Calculated properties

Sn2CdPb5Se8 (space group Cm) was studied in PET-OMat-S (machine-learned potential) (remark: without LO-TO splitting), where its top optical phonon equals 151 cm-1.